DFT results

With PBEsol, we obtain for Zn6S4SeTe (P3m1) a cell volume per atom of 21.1 A^3/atom.

With PBE, we obtain for SrMgH₄ (Cmc2₁) (at 2 GPa) a first-shell Sr bond distance (max.) of 2.731 Å and a relative volume change of -4.904 %.